We ran RPBE on the CdIn2SnAs4 (1 0 2) surface (space group I-42m) (remark: relaxed again to a volume 12% larger than its try's) and found that its adsorption energy of H by RPBE is 0.00 eV.

When the Sr2CaNi4 (0001) surface (space group R-3m) (slab: large) is calculated with RPBE, the adsorption energy of H by RPBE is -0.50 eV, the adsorption energy of CO by RPBE is -0.41 eV and the adsorption energy of H less that of CO by RPBE is -0.09 eV.

We ran RPBE on PdPtSi2 (space group P21/m) (slab: large) and found that its adsorption energy of H by RPBE is -0.55 eV, its adsorption energy of S by RPBE is -0.73 eV and its adsorption energy of H less that of S by RPBE is 0.18 eV.

When the Rh4In3Bi (1 1 0) surface (space group Im-3m) is calculated with RPBE, the adsorption energy of H by RPBE is -0.18 eV.

We ran RPBE on the NiPd3 (0001) surface (space group P-3m1) (slab: large) and found that its adsorption energy of H by RPBE is -0.29 eV, its adsorption energy of S by RPBE is -1.00 eV and its adsorption energy of H less that of S by RPBE is 0.70 eV.

When the YNiP2 (1 0 3) surface (space group I-4m2) is calculated with RPBE, the adsorption energy of H by RPBE is -0.35 eV.

We ran RPBE on the (011) surface of ZrCu2As2 (space group Pnma) and found that its adsorption energy of H by RPBE is 0.57 eV, its adsorption energy of CO by RPBE is -0.73 eV and its adsorption energy of H less that of CO by RPBE is 1.30 eV.

When the (112) surface of Zr2CuAu3In2 (space group P-4m2) is calculated with RPBE, the adsorption energy of H by RPBE is -0.26 eV.

When the (110) surface of Hf3Zr3Os4Hg3 (space group I4mm) (slab: large) is calculated with RPBE, the adsorption energy of H by RPBE is -0.85 eV.

We ran RPBE on the Mn2CoNi (1 1 0) surface (space group Fm-3m) (slab: large) and found that its adsorption energy of H by RPBE is -0.67 eV, its adsorption energy of N by RPBE is -0.95 eV and its adsorption energy of H less that of N by RPBE is 0.29 eV.

We ran RPBE on the W6TeBr3Cl7 (01-12) surface (space group R32) (remark: relaxed again to an a axis 16% longer than its try's) and found that its adsorption energy of H by RPBE is 0.00 eV.

We ran RPBE on the Mg4NiRh6As6 (1 1 1) surface (space group P42/mmc) and found that its adsorption energy of H by RPBE is -0.25 eV, its adsorption energy of CH3 by RPBE is 0.81 eV and its adsorption energy of H less that of CH3 by RPBE is -1.06 eV.